Crystal  Symmetry  Functional  Result
tetragonal ordered CsRbTe0.75Se0.25  I4mm  GGA-PBEsol  Hill shear modulus 5.20 GPa; E_Hill 13.72 GPa; max. Γ phonon freq. (computed cell) 89.10 cm-1; alloy formation enthalpy from the P4/nmm parent compounds CsRbTe and CsRbSe 4.108 meV per atom; Hill-averaged Poisson ratio 0.320; longitudinal acoustic velocity (polycrystalline average) 2.323 km s⁻¹
cubic CoGaRh2V12  Fm-3  MACE-MPA-0 (machine-learned potential)  Hill shear modulus 72.08 GPa; E_Hill 189.2 GPa; max. Γ phonon freq. (computed cell) 185.9 cm-1; alloy formation enthalpy from the Pm-3 parent compounds V6GaRh and V6CoRh -0.270 meV per atom; Hill-averaged Poisson ratio 0.312; longitudinal acoustic velocity (polycrystalline average) 5.955 km s⁻¹
Cs2PtSSe  Imm2  SevenNet-0 (machine-learned potential)  Hill shear modulus 13.98 GPa; E_Hill 36.26 GPa; Hill-averaged Poisson ratio 0.296
hexagonal B4YZr  P6/mmm  PET-MAD-S 1.6 (machine-learned potential)  Hill shear modulus 156.9 GPa; E_Hill 349.2 GPa; C11 360.5 GPa; C12 17.94 GPa; C13 73.06 GPa; C33 304.6 GPa
rhombohedral Co2Cu3Pt3  R3m  MACE-MPA-0 (machine-learned potential)  Hill shear modulus 65.85 GPa; E_Hill 176.9 GPa; C11 326.1 GPa; C12 147.3 GPa; C13 118.5 GPa; C33 281.0 GPa
V3Cr4  R3m  SevenNet-l3i5 (machine-learned potential)  Hill shear modulus 65.96 GPa; E_Hill 181.2 GPa; C11 342.0 GPa; C12 195.8 GPa; C13 191.2 GPa; C33 313.8 GPa
Sc2Ir6B  Fm-3m  PET-OMAD-S (machine-learned potential)  Hill shear modulus 118.5 GPa; E_Hill 307.1 GPa; C11 392.1 GPa; C12 179.0 GPa; C44 127.2 GPa; Hill-averaged Poisson ratio 0.295
ScSbSe  P4/nmm  PET-OMat-S (machine-learned potential)  Hill shear modulus 33.18 GPa; E_Hill 82.23 GPa; C11 118.1 GPa; C12 45.32 GPa; C13 13.76 GPa; C33 99.29 GPa
monoclinic AsSbSnZn  Cc  PET-OMAD-S (machine-learned potential)  Hill shear modulus 23.91 GPa; E_Hill 61.93 GPa; Hill-averaged Poisson ratio 0.295; longitudinal acoustic velocity (polycrystalline average) 3.805 km s⁻¹; transverse wave speed cT in a polycrystalline solid 2.052 km s⁻¹; Debye temperature ΘD from the average sound velocity 225.0 K
tetragonal Hf2Rh3Y  P4/mmm  PET-OMat-S (machine-learned potential)  Hill shear modulus 41.48 GPa; E_Hill 113.1 GPa; C11 176.6 GPa; C12 126.6 GPa; C13 105.2 GPa; C33 216.2 GPa
rhombohedral Co4FeNi2  R3m  MACE-MPA-0 (machine-learned potential)  Hill shear modulus 75.33 GPa; E_Hill 198.1 GPa; C11 320.9 GPa; C12 122.3 GPa; C13 91.23 GPa; C33 350.5 GPa
triclinic Al7As2P4Sb  P1  PET-MAD-S 1.6 (machine-learned potential)  Hill shear modulus 41.83 GPa; E_Hill 104.6 GPa; max. Γ phonon freq. (computed cell) 416.3 cm-1; alloy formation enthalpy from the R3 parent compounds Al7P4Sb3 and Al7P4As3 8.010 meV per atom; Hill-averaged Poisson ratio 0.251; estimated Vickers hardness (empirical correlation) 6.317 GPa